| formula | symmetry | case | method | remark | result |
|---|---|---|---|---|---|
| a-InGaZnO (In:Ga:Zn = 2:1:1) | - | In atom (neighbours O at 2.06, 2.08, 2.15 and 2.15 Å; nearest metal Ga at 2.97 Å; 2.15 Å from the defect) at an O vacancy (charge +1; the missing O was bonded to 1 In, 2 Ga and 1 Zn; nearest metals Ga at 1.8 Å, Ga at 1.9 Å, In at 2.2 Å, Zn at 2.2 Å and In at 3.7 Å) | LAK on r2SCAN geometries | a learned potential made the glass; this form is never the stable one in HSE06 | net s spin on the atom (in its PAW sphere) 0.022 electrons; net p spin on the atom (in its PAW sphere) 0.019 electrons; net d spin on the atom (in its PAW sphere) 0.009 electrons |
| amorphous Ta2O5 with 4.7 OH per nm² | - | reaction O-H* + Ru(C6H6)(chd) → O-Ru(C6H6)(chd·H)* (Ru(C6H6)(chd) = (benzene)(1,3-cyclohexadiene)ruthenium), 1.27 nm² cell | optB88-vdW//r2SCAN+rVV10 | r2SCAN+rVV10 missed its lab check on barriers; a lower path may exist; one patch of a glass that a learned potential made; the slab has a lower form | activation barrier (from the adsorbed state) 0.60 eV; transition-state energy (relative to the separated reactants) -0.79 eV |
| the reaction W(Cp)* → W* + (Cp)* on W(110) | - | - | harmonic transition-state theory on rev-vdW-DF2 | this method missed its lab check on barriers; no saddle, and the path may rise further | log10 of the forward rate constant in s⁻¹ (200 °C) 11.3; log10 of the forward rate constant in s⁻¹ (300 °C) 11.3; log10 of the forward rate constant in s⁻¹ (400 °C) 11.3; log10 of the backward rate constant in s⁻¹ (300 °C, per site at unit coverages) 11.0 |
| the gas-phase ion-pair formation e⁻ + HNMe2 → NMe2⁺ + H⁻ + e⁻ | - | parent molecule: dimethylamine | CCSD(T)//ωB97X-D3(BJ) | not checked against measurements; a ground state's spin is unsure; the ion is taken intact, though it has a lower isomer | thermochemical threshold energy at 0 K 12.18 eV |
| a-InGaZnO (In:Ga:Zn = 1:3:2) | - | O atom (neighbours Ga at 1.82 Å (which has 3 O), In at 2.08 Å (5 O), In at 2.14 Å (6 O); 3.2 Å from the defect) at an O vacancy holding one H (charge 0; as H on metal; the missing O was bonded to 1 In, 1 Ga and 1 Zn; nearest metals Zn at 1.8 Å, Ga at 1.8 Å, In at 2.5 Å, Ga at 3.1 Å and Zn at 3.2 Å) | LAK on r2SCAN geometries | not checked against measurements; a learned potential made the glass; this form is never the stable one in HSE06 | isotropic ¹⁷O hyperfine coupling -47.2 MHz; principal ¹⁷O hyperfine value (smallest in size) -37.7 MHz; principal ¹⁷O hyperfine value (middle in size) -38.0 MHz; principal ¹⁷O hyperfine value (largest in size) -65.8 MHz |
| 4H-silicon carbide | P6₃mc | Mo_Si center, polytype 4H, quasicubic silicon lattice site, charge-neutral with 2 unpaired electrons | DFT (PBEsol) | from a small supercell, whose images affect the defect strongly | distance from Mo to C (the 3 nearest C) 2.01 Å; stretching force constant between Mo and C (the 3 nearest C) 12.8 eV/Å²; distance from Mo to C (the 4th nearest C) 2.06 Å; stretching force constant between Mo and C (the 4th nearest C) 9.8 eV/Å² |
| the gas-phase silylation SnCl4 + SiH2Cl2 → Sn(SiHCl2)Cl3 + HCl | - | - | r2SCAN-D4//ωB97X-D3(BJ) | not checked against measurements | activation enthalpy at 298 K (from separated reactants, singlet path) 185.5 kJ/mol |
| initially bare β-Si3N4(10-10), after adsorbing 13.6 Cl per nm² | - | 1.32 nm² cell | r2SCAN+rVV10 | a rebuilt layer, which a real surface needn't reach; from a provisional projection | mean ICOHP of the intact back bonds to Si before the modification (lifted surface N bonded to 1 Cl of the added atoms) -10.25 eV; mean ICOHP of the intact back bonds to Si after the modification (lifted surface N bonded to 1 Cl of the added atoms) -7.60 eV |
| organosilicate glass (SiCOH) with one methyl group to three Si (modelled as Si30C10O55H30) | - | one HF molecule | transition-state theory on r2SCAN on r2SCAN+rVV10 geometries | not checked against measurements; the glass is a bond-switching model; may hold only below about 10^3 Pa; uncertain by an order of magnitude or more; a real film may be far more permeable; in some cells a lower path may be missing, or the gas only turns or shifts at the saddle | log10 of the permeability in mol/(m s Pa) (dilute gas, 25 °C, median over 5 cells) -12.7 |
| methylated amorphous SiO₂ with 2.8 Si-CH₃/nm² and 1.4 OH/nm² (model of SiOCH) | - | AsH3 adsorbed, cell footprint 1.45 nm² | HSE06-D3(BJ)//r2SCAN+rVV10 | not checked against measurements; one patch of a glass that a learned potential made; the slab may have a lower form | molecular adsorption energy (negative if bound) -0.50 eV |
| TiRe | Pm3̄m | cell and coordinates from the r²SCAN meta-GGA | PBEsol + Boltzmann transport with a constant mean free path | the same calculation in r2SCAN missed its lab check | ordinary weak-field Hall coefficient at 295 K (negative if electron-like) 1.56 ×10⁻¹⁰ m³/C |
| bare CoSi2(111), ending in a Si-Co-Si trilayer versus amorphous HfO2 with 6.7 OH per nm² | - | initial uptake of tetrakis(dimethylamido)hafnium with no inhibitor, gas-phase precursor at a pressure of 10 Pa | transition-state theory on optB88-vdW//r2SCAN+rVV10 (no better than guessing on published processes) | r2SCAN+rVV10 missed its lab check on sticking probabilities; first steps on ideal surfaces, not a film's selectivity; one patch of a glass that a learned potential made; this approach missed its lab check on selectivity; uptake on CoSi2(111) may be too high | log10 of the uptake rate on CoSi2(111) over that on HfO2 (150 °C) 0.0; log10 of the uptake rate on CoSi2(111) over that on HfO2 (250 °C) 0.0; log10 of the uptake rate on CoSi2(111) over that on HfO2 (350 °C) 0.0 |